With r²SCAN, we obtain for the recoil ejection of Cl from the surface of initially bare Ru(0001), then modified (added Cl: 15.9 per nm²) (kick along the outward normal to the Cl atom, which has 1 Cl-Ru bond to the surface and is outermost, 0.76 nm² cell at 0 K) a d(Cl–Ru) for the bond to the surface before the kick of 2.24 Å, an atoms-in-molecules (AIM) charge on the kicked Cl before the impulse of -0.32 e and a mean partial charge from Bader analysis on the ruthenium attached to it before momentum transfer of 1.23 e.